Calculated properties

When AcBiO2Se (space group Cm) (spin-restricted) is calculated with r²SCAN, the density is 8.58 g/cm³ and the cohesive energy is 5.01 eV/atom. We ran r2SCAN+rVV10 on Rb2AuICl6 (space group Cmmm) and found that its density is 3.49 g/cm³, its energy above competing phases is 78 meV/atom and its cohesive energy is 2.64 eV/atom. We ran r²SCAN on TaBO4 (space group I4_1/amd) and found that its density is 8.00 g/cm³, its energy above competing phases is -68 meV/atom and its cohesive energy is 7.18 eV/atom. In experiments on TaBO4 (I41/amd), the density is 7.86 g/cm³ (behierite). When Cs3InF6 (space group P2_1/c) is calculated with r²SCAN, the density is 4.59 g/cm³, the energy above competing phases is -21 meV/atom and the cohesive energy is 3.95 eV/atom. When Na6LiP5O16 (space group Cc) is calculated with r2SCAN+rVV10, the density is 2.48 g/cm³ and the cohesive energy is 4.98 eV/atom. We ran r²SCAN on KGaGe (space group P63/mmc) and found that its density is 3.60 g/cm³ and its cohesive energy is 2.81 eV/atom. When KRh2P2 (space group I4/mmm) is calculated with r²SCAN, the density is 5.09 g/cm³, the energy above competing phases is -99 meV/atom, the cohesive energy is 4.55 eV/atom and the states at Fermi level is 0.27 per eV per atom. When CaInSn2 (space group P4/mmm) is calculated with GGA-PBE, the density is 6.02 g/cm³, the energy above competing phases is -1 meV/atom, the cohesive energy is 3.01 eV/atom and the states at Fermi level is 0.52 per eV per atom. We ran r2SCAN+rVV10 on CuGaGeTe4 (space group I-4) and found that its density is 5.80 g/cm³, its energy above competing phases is -7 meV/atom and its cohesive energy is 3.24 eV/atom. We ran r2SCAN+rVV10 on La3P2I (space group Immm) and found that its density is 5.69 g/cm³, its cohesive energy is 5.23 eV/atom and its states at Fermi level is 0.441 per eV per atom. When NaCN2H (space group Pbcm) is calculated with r²SCAN, the density is 1.84 g/cm³, the energy above competing phases is 41 meV/atom and the cohesive energy is 4.47 eV/atom. We ran r²SCAN on RuCu2AlSi (space group P4/mmm) and found that its density is 7.61 g/cm³, its cohesive energy is 4.82 eV/atom and its states at Fermi level is 0.309 per eV per atom. We ran r²SCAN on Ga5Si11As4 (space group Pm) and found that its density is 3.73 g/cm³, its energy above competing phases is 47 meV/atom, its cohesive energy is 3.99 eV/atom and its states at Fermi level is 0.12 per eV per atom. We ran r²SCAN on rock salt LuN and found that its density is 11.81 g/cm³, its energy above competing phases is -730 meV/atom and its cohesive energy is 6.63 eV/atom. In experiments on LuN (Fm-3m), the density is 11.59 g/cm³ (cubic, theoretical). We ran r²SCAN on CsCo2NbS6 (space group C2) and found that its density is 3.67 g/cm³, its energy above competing phases is 33 meV/atom and its cohesive energy is 4.32 eV/atom. We ran r2SCAN+rVV10 on RbOH (space group Cmc2_1) and found that its density is 3.73 g/cm³, its energy above competing phases is -195 meV/atom and its cohesive energy is 3.46 eV/atom. Experimentally, RbOH (P21/m) has a density of 3.2 g/cm³ (298 K). We ran r2SCAN+D3 on BiICl2 (space group Pnma) and found that its density is 4.84 g/cm³. We ran r2SCAN+rVV10 on Na2CN2 (space group C2/m) and found that its density is 2.27 g/cm³, its energy above competing phases is -164 meV/atom and its cohesive energy is 4.52 eV/atom. When K3ICl4 (space group P-3m1) is calculated with GGA-PBE, the density is 2.18 g/cm³, the energy above competing phases is 12 meV/atom and the cohesive energy is 2.75 eV/atom. We ran r²SCAN on GaSnSbO6 (space group P312) and found that its density is 6.80 g/cm³ and its cohesive energy is 4.62 eV/atom. When KMo6S8 (space group R-3) is calculated with r²SCAN, the density is 4.89 g/cm³, the energy above competing phases is 29 meV/atom, the cohesive energy is 4.79 eV/atom and the states at Fermi level is 0.52 per eV per atom. When ZrPtP (space group P63/mmc) is calculated with GGA-PBEsol, the density is 10.49 g/cm³ and the states at Fermi level is 0.49 per eV per atom. We ran r²SCAN on V2MoO8 (space group Cm) and found that its density is 3.73 g/cm³, its energy above competing phases is 49 meV/atom and its cohesive energy is 5.71 eV/atom. When Nb4ReOs3 (space group Im-3m) is calculated with PBE0, the density is 14.79 g/cm³.